DFT results

| crystal | case | theory | remark | result |
|---|---|---|---|---|
| α-cristobalite SiO$_{2}$(101) with a single-silanol density of 4.9 nm⁻² | band of the bend of OH bonded to Si (mixed with the Si-O stretch of OH bonded to Si; one mode per cell) at the reacting site before the step O-HfCl3* + H2S → O-HfCl2(SH)* + HCl (earlier: HfCl4 binds at O-H and loses Cl as HCl), 1.6 nm² cell | rev-vdW-DF2 | not checked against measurements | infrared intensity per cell for polarization perpendicular to the surface 53 km/mol |
| Si (001) (2×1 phase, H-capped elsewhere) | band of the bend of CH bonded to C and Si (the highest in wavenumber of 3 such; one mode per cell) at the reacting site after the step C2H2(g) → C2H2* (at the two atoms of one dimer (bare Si and bare Si)), 2.4 nm² cell | PBEsol | not checked against measurements; the product may have lower forms; rough, from few k-points | in-plane infrared intensity I$_{x}$ + I$_{y}$ per cell 11 km/mol |